{"compound": "monoclinic CaCuGe2O6", "space_group": "C2/c, no. 15", "method": "r2SCAN meta-GGA", "mean Bader basin volume (Ca) [Å³]": 11.9, "mean Bader basin volume (Cu) [Å³]": 9.0, "mean Bader basin volume (Ge) [Å³]": 7.8, "mean Bader basin volume (O) [Å³]": 13.8}
{"compound": "monoclinic Y3Sc2S7 (yttrium scandium sulfide)", "space_group": "C2/m, no. 12", "method": "r2SCAN meta-GGA", "mean Bader basin volume (Y) [Å³]": 14.5, "mean Bader basin volume (Sc) [Å³]": 10.5, "mean Bader basin volume (S) [Å³]": 27.3}
{"compound": "triclinic EuMo6S8 (europium molybdenum sulfide)", "space_group": "P-1, no. 2", "method": "r2SCAN meta-GGA", "mean Bader basin volume (Eu) [Å³]": 19.5, "mean Bader basin volume (Mo) [Å³]": 13.3, "mean Bader basin volume (S) [Å³]": 23.0}
{"compound": "monoclinic Ba2CuSn2F14 (barium copper tin fluoride)", "space_group": "C2/c, no. 15", "method": "r2SCAN+U", "mean Bader basin volume (Ba) [Å³]": 24.1, "mean Bader basin volume (Cu) [Å³]": 9.5, "mean Bader basin volume (Sn) [Å³]": 9.4, "mean Bader basin volume (F) [Å³]": 14.9}
{"compound": "monoclinic CaC8O4F4·4H2O", "space_group": "P21/m, no. 11", "method": "r2SCAN+rVV10", "mean Bader basin volume (Ca) [Å³]": 11.4, "mean Bader basin volume (H) [Å³]": 1.8, "mean Bader basin volume (C) [Å³]": 7.3, "mean Bader basin volume (O) [Å³]": 15.1, "mean Bader basin volume (F) [Å³]": 15.2}
{"compound": "RbAg2F4", "space_group": "C2/c", "method": "r2SCAN meta-GGA", "mean Bader basin volume (Rb) [Å³]": 24.8, "mean Bader basin volume (Ag) [Å³]": 18.1, "mean Bader basin volume (F) [Å³]": 14.9}
{"compound": "Rh4Ge3As", "space_group": "Pm", "method": "r2SCAN meta-GGA", "mean Bader basin volume (Rh) [Å³]": 16.3, "mean Bader basin volume (Ge) [Å³]": 13.8, "mean Bader basin volume (As) [Å³]": 15.3}
{"compound": "orthorhombic lithium dihydrogen arsenate", "space_group": "Pna21, no. 33", "method": "r2SCAN meta-GGA", "mean Bader basin volume (Li) [Å³]": 3.1, "mean Bader basin volume (H) [Å³]": 1.4, "mean Bader basin volume (As) [Å³]": 8.0, "mean Bader basin volume (O) [Å³]": 18.5}
{"compound": "tetragonal La2RhIrGa intermetallic", "space_group": "P4/nmm, no. 129", "method": "r2SCAN meta-GGA", "mean Bader basin volume (La) [Å³]": 23.4, "mean Bader basin volume (Rh) [Å³]": 19.5, "mean Bader basin volume (Ir) [Å³]": 33.6, "mean Bader basin volume (Ga) [Å³]": 21.3}
{"compound": "orthorhombic gold diantimonide", "space_group": "Cmcm, no. 63", "method": "r2SCAN+rVV10", "mean Bader basin volume (Au) [Å³]": 23.9, "mean Bader basin volume (Sb) [Å³]": 25.0}
{"compound": "tetragonal LaPt3As (lanthanum platinum arsenide)", "space_group": "P4/nmm, no. 129", "method": "r2SCAN meta-GGA", "mean Bader basin volume (La) [Å³]": 19.9, "mean Bader basin volume (Pt) [Å³]": 20.4, "mean Bader basin volume (As) [Å³]": 15.6}
{"compound": "monoclinic AuRhF6 (gold rhodium fluoride)", "space_group": "C2/m, no. 12", "method": "r2SCAN+rVV10", "mean Bader basin volume (Au) [Å³]": 16.8, "mean Bader basin volume (Rh) [Å³]": 11.0, "mean Bader basin volume (F) [Å³]": 12.3}
{"compound": "orthorhombic BaH2P2O6·2H2O", "space_group": "C2221, no. 20", "method": "r2SCAN meta-GGA", "mean Bader basin volume (Ba) [Å³]": 24.8, "mean Bader basin volume (H) [Å³]": 1.7, "mean Bader basin volume (P) [Å³]": 5.5, "mean Bader basin volume (O) [Å³]": 17.1}
{"compound": "orthorhombic MnAl3 intermetallic", "space_group": "Pmmn, no. 59", "method": "r2SCAN meta-GGA", "mean Bader basin volume (Mn) [Å³]": 17.1, "mean Bader basin volume (Al) [Å³]": 13.4}
{"compound": "triclinic C11H8O3", "space_group": "P-1, no. 2", "method": "r2SCAN+rVV10", "mean Bader basin volume (C) [Å³]": 9.1, "mean Bader basin volume (H) [Å³]": 6.1, "mean Bader basin volume (O) [Å³]": 16.4}
{"compound": "monoclinic AgBOF2", "space_group": "P21/c, no. 14", "method": "r2SCAN meta-GGA", "mean Bader basin volume (Ag) [Å³]": 19.0, "mean Bader basin volume (B) [Å³]": 1.1, "mean Bader basin volume (O) [Å³]": 12.5, "mean Bader basin volume (F) [Å³]": 12.9}
{"compound": "MnRu2Rh9", "space_group": "P-1", "method": "r2SCAN meta-GGA", "mean Bader basin volume (Mn) [Å³]": 9.9, "mean Bader basin volume (Ru) [Å³]": 13.7, "mean Bader basin volume (Rh) [Å³]": 14.1}
{"compound": "orthorhombic Pu3MgAu4 intermetallic", "space_group": "Pmmm, no. 47", "method": "r2SCAN meta-GGA", "mean Bader basin volume (Pu) [Å³]": 21.4, "mean Bader basin volume (Mg) [Å³]": 6.2, "mean Bader basin volume (Au) [Å³]": 26.9}
{"compound": "triclinic Y12SnSi4S28", "space_group": "P1, no. 1", "method": "r2SCAN meta-GGA", "mean Bader basin volume (Y) [Å³]": 14.6, "mean Bader basin volume (Sn) [Å³]": 13.8, "mean Bader basin volume (Si) [Å³]": 5.3, "mean Bader basin volume (S) [Å³]": 26.9}
{"compound": "orthorhombic Y2TiCo2 intermetallic", "space_group": "Immm, no. 71", "method": "r2SCAN meta-GGA", "mean Bader basin volume (Y) [Å³]": 16.9, "mean Bader basin volume (Ti) [Å³]": 16.6, "mean Bader basin volume (Co) [Å³]": 23.1}
{"compound": "SrAgSb2", "space_group": "Pnma", "method": "r2SCAN+rVV10", "mean Bader basin volume (Sr) [Å³]": 19.7, "mean Bader basin volume (Ag) [Å³]": 21.2, "mean Bader basin volume (Sb) [Å³]": 35.3}
{"compound": "monoclinic Fr2Te2Se3", "space_group": "C2/m, no. 12", "method": "r2SCAN+rVV10", "mean Bader basin volume (Fr) [Å³]": 43.9, "mean Bader basin volume (Te) [Å³]": 35.4, "mean Bader basin volume (Se) [Å³]": 35.1}
{"compound": "tetragonal TiAgIn2 intermetallic", "space_group": "P4/mmm, no. 123", "method": "r2SCAN meta-GGA", "mean Bader basin volume (Ti) [Å³]": 13.0, "mean Bader basin volume (Ag) [Å³]": 20.9, "mean Bader basin volume (In) [Å³]": 22.0}
{"compound": "Sc4AuCSb", "space_group": "Cmcm", "method": "r2SCAN meta-GGA", "mean Bader basin volume (Sc) [Å³]": 11.7, "mean Bader basin volume (Au) [Å³]": 38.3, "mean Bader basin volume (C) [Å³]": 16.3, "mean Bader basin volume (Sb) [Å³]": 39.6}
{"compound": "tetragonal WPd3Pt4 intermetallic", "space_group": "I4/mmm, no. 139", "method": "r2SCAN meta-GGA", "mean Bader basin volume (W) [Å³]": 12.5, "mean Bader basin volume (Pd) [Å³]": 14.3, "mean Bader basin volume (Pt) [Å³]": 16.5}
{"compound": "monoclinic Fe(NH3)3F3", "space_group": "P21/c, no. 14", "method": "r2SCAN+U+rVV10", "mean Bader basin volume (Fe) [Å³]": 7.7, "mean Bader basin volume (N) [Å³]": 16.1, "mean Bader basin volume (H) [Å³]": 3.0, "mean Bader basin volume (F) [Å³]": 15.7}
{"compound": "hexagonal LaZr5 intermetallic", "space_group": "P-6m2, no. 187", "method": "r2SCAN meta-GGA", "mean Bader basin volume (La) [Å³]": 27.6, "mean Bader basin volume (Zr) [Å³]": 24.4}
{"compound": "Mg2Rh3Ge2", "space_group": "R3m", "method": "r2SCAN meta-GGA", "mean Bader basin volume (Mg) [Å³]": 5.4, "mean Bader basin volume (Rh) [Å³]": 20.3, "mean Bader basin volume (Ge) [Å³]": 18.1}
{"compound": "monoclinic Zr8O3N2", "space_group": "C2/m, no. 12", "method": "r2SCAN meta-GGA", "mean Bader basin volume (Zr) [Å³]": 17.2, "mean Bader basin volume (O) [Å³]": 11.0, "mean Bader basin volume (N) [Å³]": 11.4}
{"compound": "rhombohedral Eu6ReO12 (europium rhenium oxide)", "space_group": "R-3, no. 148", "method": "r2SCAN meta-GGA", "mean Bader basin volume (Eu) [Å³]": 15.7, "mean Bader basin volume (Re) [Å³]": 8.8, "mean Bader basin volume (O) [Å³]": 14.4}
{"compound": "trigonal MnInAlF6 (manganese indium aluminum fluoride)", "space_group": "P312, no. 149", "method": "r2SCAN+U", "mean Bader basin volume (Mn) [Å³]": 10.6, "mean Bader basin volume (In) [Å³]": 31.1, "mean Bader basin volume (Al) [Å³]": 3.0, "mean Bader basin volume (F) [Å³]": 15.8}
{"compound": "monoclinic Ni3Rh7 intermetallic", "space_group": "C2/m, no. 12", "method": "r2SCAN meta-GGA", "mean Bader basin volume (Ni) [Å³]": 10.4, "mean Bader basin volume (Rh) [Å³]": 14.1}